DFT results

Calculations on CuIn2AlO5 (P3m1) with BEEF-vdW yield a cell volume per atom of 13.0 Å3/atom.